Calculated properties

DFT (r2SCAN) predicts that the (100) surface of BaNiAuP in P4/nmm (5.8 Å thick) has a density of states within about 0.2 eV of the Fermi energy of 0.489 states/eV per atom.
DFT (PBEsol) predicts that the (100) surface of SmSF in P4/nmm (5.8 Å thick) has a density of states within about 0.2 eV of the Fermi energy of 2.723 states/eV per atom, a spin polarisation near the Fermi level of 99.77 % and a largest atomic spin magnetic moment of 5.184 μ_B.